Calculated properties

According to r2SCAN+rVV10, Zr₃Y₆N₈F₂ (R3̄m) has a bulk modulus of 144 GPa. According to DFT-r2SCAN, GeSiO₄ (C2) has a bulk modulus of 29 GPa. At the DFT-HSE06 level, Sn₂HfO₆ (Pmn2₁) shows a formation energy of -2.32 eV/atom. At the DFT-r2SCAN level, Ti3V2Ge3 (P63/mcm) shows a formation energy of -0.68 eV/atom. According to the study of a defect (r2SCAN+rVV10, against HSE06's band edges, with one trapped carrier's self-interaction removed), Ga on Ge's site in GeS2 (P21/c) has a dopant's formation energy in mid-gap of 0.36 eV. According to DFT-r2SCAN, Au₃DySm₂Sb₄ (I4̄2d) (remark: 4f levels left out) has a calculated least direct gap of 0.86 eV. At the r2SCAN+rVV10 level, AlNaS₂ (P4̄m2) shows a formation energy of -1.34 eV/atom. According to r2SCAN+rVV10, Sn₅In₂Ni₉Cs (P6̄m2) has a density of 7.54 g/cm³, an energy above competing phases of 78 meV/atom, a cohesive energy of 4.15 eV/atom and a states at Fermi level of 0.73 per eV per atom. At the r2SCAN+rVV10 level, a (101̄7)-oriented surface of MoB₄ (R3̄m) shows a work function of 4.97 eV. According to DFT-r2SCAN, MoHfSi (Pnma) has a spin polarisation of the current, negative for the minority spin of 0.00 %, a lowest plasma frequency of any direction of 2.77 eV, a highest plasma frequency of any direction of 3.22 eV, a resistivity times mean free path of 22.0 10⁻¹⁶ Ω m², a resistivity times mean free path, along the best axis of 20.2 10⁻¹⁶ Ω m² and a resistivity times mean free path, along the worst axis of 24.5 10⁻¹⁶ Ω m². At the DFT-r2SCAN level, ZnGa2SnN4 (Pmn21) shows a shear modulus of 90 GPa and a Young's modulus of 229 GPa. At the DFT-r2SCAN level, W₂Ti₂₁O₄₈ (Pmm2) shows a formation energy of -3.16 eV/atom. At the BEEF-vdW level, Hᵢ in Al₂₆Pt₉Li₁₂Si (P3̄m1) shows a binding energy of one added H atom of -1.02 eV, a volume that one added H atom takes up of 7.3 Å³ and a change of the cell's net moment with one H atom added of 0.00 μB. According to DFT-r2SCAN, pyrochlore Sn₂Dy₂O₇ (remark: 4f moments left out) has a net magnetic moment of 0.00 μB/atom. At the DFT-r2SCAN level, a (102)-oriented surface of Hf₂MgN₃ (Pnma) shows a surface energy of 1.66 J/m2. At the r2SCAN+U+rVV10 level, a (011)-oriented surface of Na₂CuS₂O₈ (P1̄) shows a surface energy of 0.35 J/m2.